formula, symmetry, theory, result
cubic SrMg2, Fd-3m, r2SCAN, shear modulus 17.1 GPa; Young's modulus (Y) 42.3 GPa; Poisson coefficient 0.24; mass density 2.40 g/cm^3; bulk modulus (K) 26.9 GPa; universal anisotropy factor AU 0.45
orthorhombic TiPdZn6, Amm2, r2SCAN, maximum ρλ over the transport axes 33.7 ×10⁻¹⁶ Ω m²